DFT results

r2SCAN+rVV10 run on C₈H₁₂N₂S₂Zn₂ (Cmc2₁) finished: B/G = 1.85, compressional wave velocity = 4.82 km/s, shear wave velocity = 2.70 km/s, mean sound velocity vm = 3.01 km/s, Debye characteristic temperature = 424 K, minimum lattice thermal conductivity = 1.3 W/m·K
DFT (r2SCAN) run on SrAg6In4 (P-6) finished: wavelength of the reflectance dip = 520 nm, dip reflectance = 59 %
DFT (r2SCAN) run on CrMo₃B₄ (Amm2) finished: B–B nearest-neighbor distance = 1.78 angstrom, NN Cr–B separation = 2.24 angstrom, NN Mo–B separation = 2.29 angstrom
r2SCAN shifted to the HSE06 gap run on ReMg₂KN₄ (Pmn2₁) finished: refractive index in the long-wavelength limit = 2.21, high-frequency relative permittivity = 4.88, refractive index at 589 nm = 2.31, Δn(λ → ∞) = 0.029, 589 nm birefringence = 0.034, Abbe number = 16
hybrid DFT (HSE06) run on C₁₃H₁₉N₅O₃ (P1̄) finished: calculated energy gap = 4.71 eV
r2SCAN + SOC run on Ca₃Al₂(SO₄)(OH)₂F₈·2H₂O (C2/c) finished: spin splitting ΔEVB = 0.00 meV, valence-band spin-splitting constant = 0.00 eV Å, CB spin splitting = 0.00 meV, spin-splitting coefficient α for conduction electrons = 0.00 eV Å
DFT (r2SCAN) run on ordered SrCd₀.₅Zn₀.₅OS (P3m1) finished: convex hull distance ΔE_hull = 4 meV atom⁻¹, cohesive energy (E_coh) = 4.19 eV atom⁻¹, ρ = 4.57 g cm⁻³
r2SCAN + SOC run on BiBrCl₄ (C2/c) finished: spin splitting ΔEVB = 0.00 meV, valence-band spin-splitting constant = 0.00 eV Å, CB spin splitting = 0.00 meV, spin-splitting coefficient α for conduction electrons = 0.00 eV Å
DFT (r2SCAN) run on EuCo2Si2 (I4/mmm) finished: mean atoms-in-molecules (AIM) charge on Eu = 1.36 e, mean atoms-in-molecules (AIM) charge on Co = -0.57 e, mean atoms-in-molecules (AIM) charge on Si = -0.11 e
r2SCAN+rVV10 run on Eu₄OI₆ (P6₃mc) finished: E_VBM − E_VBM(opposite spin) = 2.67 eV, absolute difference between majority- and minority-spin CBM energies = 0.56 eV
DFT (r2SCAN) run on Eu₃P₆O₆N₈ (P3̄) finished: volume = 12.1 Å3/atom
DFT (r2SCAN) run on IrPtLi₄O₆ (C2) finished: electron effective mass along the b axis = 30 m_0
DFT (r2SCAN) run on Au₂MgSrSi₂ (P3̄m1) finished: N_4d(EF) of Sr in states/(eV·Sr atom) = 0.49, N_5d(EF) of Au in states/(eV·Au atom) = 0.11, N_3p(EF) of Si in states/(eV·Si atom) = 0.55
DFT (r2SCAN) run on Zn₂Na₂Si₂O₇ (Ama2) finished: mean atoms-in-molecules (AIM) charge on Na = 0.89 e, mean atoms-in-molecules (AIM) charge on Zn = 1.33 e, mean atoms-in-molecules (AIM) charge on Si = 3.31 e, mean atoms-in-molecules (AIM) charge on O = -1.58 e
r2SCAN+rVV10 shifted to the HSE06 gap run on DyPoBr (Pmmn) (remark: 4f levels left out) finished: calculated absorption onset relative to the band gap = 1.01 eV, direct absorption onset at α = 10 μm⁻¹ = 2.63 eV, direct contribution to the absorption coefficient at 589 nm = 0.046 per μm, ideal solar cell efficiency for a 0.5 μm thick absorber with direct absorption only = 7.8 %
DFT (r2SCAN) run on RuFeZrHf (F4̄3m) finished: volume = 16.5 Å3/atom